HSE06 on r2SCAN geometries run on amorphous InGaZnO4 with a low mass density of 5.24 g cm⁻³, O atom (bonded to 3 Ga; to 3 Ga and 1 Zn without the defect; 2.69 Å from the defect) at an O vacancy holding one H (charge +1; as H on metal; the missing O was bonded to 2 In and 1 Ga; nearest metals In at 2.0 Å, Ga at 2.0 Å, In at 2.1 Å, Ga at 3.0 Å and In at 3.5 Å) (remark: such values missed their lab check; a learned potential made the glass) finished: ¹⁷O NMR quadrupolar coupling parameter C_Q = -3.85 MHz